Calculated properties

- Pt2CuB(130) surface [Cmcm]: r²SCAN specific surface energy 1.31 J/m^2
- LaBi2Cu3O3Se3(302) surface [Pmmn]: r²SCAN specific surface energy 0.54 J/m^2
- Ta3Ru8Al3Sn2(321) surface [Pm-3m]: r²SCAN specific surface energy 2.68 J/m^2
- BaLa2ZnTe5(213) surface [I4/mcm]: r²SCAN specific surface energy 0.42 J/m^2
- Ir3CuAl4(211) surface [Im-3m]: r²SCAN specific surface energy 1.84 J/m^2
- ordered Ta0.75Nb0.25As(110) surface [Pmm2]: r²SCAN specific surface energy 2.04 J/m^2
- Zr5CN4 [P63/mmc], (10-12) surface: r²SCAN specific surface energy 2.17 J/m^2
- MgInGaS4(112) surface [P4_122]: r2SCAN+rVV10 specific surface energy 0.71 J/m^2
- Ba4Cu5Ag(0001) surface [R3m]: r²SCAN specific surface energy 0.25 J/m^2
- FeSb8(BF4)7F36(110) surface [Pm]: r2SCAN+rVV10 (remark: perhaps lowered by a distortion) specific surface energy 0.11 J/m^2
- ScV2C2(20-25) surface [R-3m]: r²SCAN specific surface energy 2.17 J/m^2
- Sr2IrTaO6(110) surface [P2_1/c]: r²SCAN (remark: may be polar) specific surface energy 1.47 J/m^2
- Cs6SnO(10-17) surface [R3m]: r2SCAN+rVV10 specific surface energy 0.19 J/m^2
- Zn3BeO4 [Pmn21], (010) surface: r²SCAN specific surface energy 1.15 J/m^2
- TiW4C5(10-10) surface [P6_3/mmc]: r²SCAN specific surface energy 3.51 J/m^2
- Ti5Si(01-12) surface [R32]: r²SCAN specific surface energy 2.17 J/m^2
- NaLi6Pb8Cl24 [C2], (100) surface: r²SCAN specific surface energy 0.07 J/m^2
- Ca6Sc15Th2HfO32(10-1) surface [Pm]: r²SCAN specific surface energy 1.28 J/m^2
- BaV2O6(110) surface [C222]: r²SCAN (remark: perhaps lowered by a distortion) specific surface energy 0.61 J/m^2
- V5S8(10-11) surface [P6_3/mmc]: r²SCAN specific surface energy 0.82 J/m^2
- Ta3B4 [Immm], (110) surface: r²SCAN specific surface energy 2.88 J/m^2
- Al8B4C3 [R-3c], (11-20) surface: r²SCAN specific surface energy 1.44 J/m^2
- ZrGa2Al [I4/mmm], (100) surface: r²SCAN specific surface energy 1.47 J/m^2
- Pt3GeO8(201) surface [C2/m]: r²SCAN specific surface energy 1.28 J/m^2